{"compound": "Mo3HfO6", "space_group": "#148", "method": "DFT-r2SCAN", "formation energy from the elements [eV/atom]": -2.30}
{"compound": "RuFeMnO6", "space_group": "#31", "method": "r²SCAN+U", "formation energy from the elements [eV/atom]": -1.52}
{"compound": "ZrNH", "space_group": "Pnma", "method": "DFT-r2SCAN", "formation energy from the elements [eV/atom]": -1.32}
{"compound": "Ag2Cr5V3", "space_group": "#99", "method": "DFT-r2SCAN", "formation energy from the elements [eV/atom]": 0.10}
{"compound": "Bi2PbAg2Ba2Te4", "space_group": "#164", "method": "r²SCAN+rVV10", "formation energy from the elements [eV/atom]": -0.82}
{"compound": "CrFeN2", "space_group": "#122", "method": "DFT-r2SCAN", "formation energy from the elements [eV/atom]": -0.43}
{"compound": "RuGaO3", "space_group": "#14", "method": "DFT-r2SCAN", "formation energy from the elements [eV/atom]": -1.49}
{"compound": "MoW2O7", "space_group": "#2", "method": "r²SCAN+U+rVV10", "formation energy from the elements [eV/atom]": -2.11}
{"compound": "Mo2Nb3C", "space_group": "#11", "method": "DFT-r2SCAN", "formation energy from the elements [eV/atom]": -0.28}
{"compound": "Ni2TeS2", "space_group": "#143", "method": "r²SCAN+rVV10", "formation energy from the elements [eV/atom]": -0.36}
{"compound": "Zn2SrAsP", "space_group": "#62", "method": "DFT-r2SCAN", "formation energy from the elements [eV/atom]": -0.79}
{"compound": "GaZn3N3", "space_group": "#19", "method": "DFT-r2SCAN", "formation energy from the elements [eV/atom]": -0.16}
{"compound": "HfAuNaO3", "space_group": "#74", "method": "DFT-r2SCAN", "formation energy from the elements [eV/atom]": -2.25}
{"compound": "CeN", "space_group": "Fm-3m", "experimental value": "formation enthalpy = -326.4 kJ/mol (298 K)", "method": "DFT-r2SCAN", "formation energy from the elements [eV/atom]": -1.70}
{"compound": "SnZnAg2S3", "space_group": "#1", "method": "r²SCAN+rVV10", "formation energy from the elements [eV/atom]": -0.45}
{"compound": "Mo2ThInN5", "space_group": "#143", "method": "DFT-r2SCAN", "formation energy from the elements [eV/atom]": -0.74}